Calculated properties

## ordered Mg$_{0.75}$Hg$_{0.25}$S in Pmn2$_{1}$, interstitial magnesium
r2SCAN with HSE06 band edges results
remark: further charges may be stable
(2+/0) thermodynamic transition level above the valence band edge: 2.03 eV
(2+/0) thermodynamic transition level below the conduction band edge: 1.19 eV

## m-HfO$_{2}$, barium at the hafnium position neighboring sulfur at the oxygen position
PBE0 results
remark: Ba_Hf–S_O(+4) may not be converged
(4+/2+) thermodynamic transition level above the valence band edge: 2.07 eV